Q: What does GGA-PBEsol give for CaMg2Zn9(100) surface [C2/m, no. 12] (4.2 Å slab)?
A: The work function is 4.09 eV.

Q: What does HSE give for a Ge substitutional on O (GeO) (5-fold site) in Ba4Ta2O9 [P6_3/m, no. 176] (1 of 18 replaced)?
A: The calculated largest energy gap near the Fermi level is 2.519 eV and the calculated HOMO-LUMO gap is 1.466 eV.